At the TM level, the neutral Ag_{Te} defect (next to 4 Ni) in tetragonal AgNi5Te8 (space group I-4m2, no. 119) (simulation box of 28 atoms) shows an electronic DOS in a window of about ±0.4 eV centered on the Fermi energy of 0.590 states/eV per atom. According to hybrid DFT (HSE06), the Ni_{Ga} defect in B2 CoGa (space group Pm-3m, no. 221) (1 out of 16) has an electronic DOS in a window of about ±0.4 eV centered on the Fermi energy of 0.263 states/eV per atom. At the vdW-DF2 level, the Sb_{Si} defect (site 3 of 3) in tetragonal Co2Ni3Si10 (space group I4/mmm, no. 139) (x_Sb = 10%) shows an electronic DOS in a window of about ±0.4 eV centered on the Fermi energy of 0.337 states/eV per atom. According to DFT-PBEsol, a neutral Kr interstitial in Zr4GeSi (space group P4/mcc) (24-atom cell) has an electronic DOS in a window of about ±0.4 eV centered on the Fermi energy of 0.551 states/eV per atom.